Simulation summary

GaIrScTi (#99) / MACE-MPA-0 (machine-learned potential) / volume: 16.8 Å³ per atom
AgCuGeS4Zn (#82) / HSE06 / theoretical smallest direct gap: 1.608 eV
ZrTiSe4 (C2/m) / r2SCAN+SOC / density of states within about 0.2 eV of the Fermi level: 0.108 states/eV per atom
InB4P5 (R3m) / PET-OMat-S (machine-learned potential) / volume: 14.4 Å³ per atom
PdSe2 (#14) / PBEsol (remark: doubtful: the cell's symmetry or starting geometry may have kept it from a lower structure) / lattice constant a: 4.086 Å / lattice constant b: 5.788 Å / lattice constant c: 5.916 Å / density: 7.077 g/cm³ / mean distance to the nearest neighbour: 2.440 Å / β of the conventional cell: 117.6 ° [experimental value: PdSe2 (distorted pyrite-type orthorhombic, Pbca): density = 6.77 g/cm³]
ordered CsNaS0.5Te0.5 (#99) / MS2 (remark: doubtful: it includes the strain energy of another functional's geometry) / energy of formation: -1.12 eV per atom
CoNi5 (#10) / MEAM (force field) / highest zone-centre vibration of the computed cell: 320.8 cm⁻¹
SnTi3C2Ge2 (Pmm2) / SOGGA / energy of formation: 0.21 eV per atom
N2Sr3 (#167) / MS1 / theoretical smallest direct gap: 0.638 eV
C2Pb5Sn (#82) / AM05 (remark: doubtful: it includes the strain energy of another functional's geometry) / energy of formation: 0.99 eV per atom
CuGaIrPd (#216) / HSE06 / bulk modulus: 207 GPa
AgF6GaSn (#149) / LAK (remark: doubtful: it includes the strain energy of another functional's geometry) / energy of formation: -2.49 eV per atom
Ga2InNSb2 (#8) / vdW-DF-C09 / volume: 23.9 Å³ per atom
I6PtSe2 (#2) / optB86b-vdW / volume: 35.4 Å³ per atom
ordered BaSe0.5S2.5 (#5) / r2SCAN+D3(BJ) (remark: doubtful: it includes the strain energy of another functional's geometry) / energy of formation: -1.34 eV per atom
CaHPZn (#166) / r²SCAN / volume: 16.6 Å³ per atom